According to r²SCAN on r²SCAN+rVV10 geometries, a surface Al atom (bonded to 5 O; 0.7 Å below the adsorbate-free surface's top heavy atom) beside reacted SiH2 (split into Si (on O) and 2 × H (on Al)) on bare α-Al2O3(0001) (coverage 0.73 per nm²) (remark: other products may be lower) has a ground-state Bader charge of Al of 2.48 e and a Bader charge on core-ionised Al, counting the hole's positive charge of 2.92 e.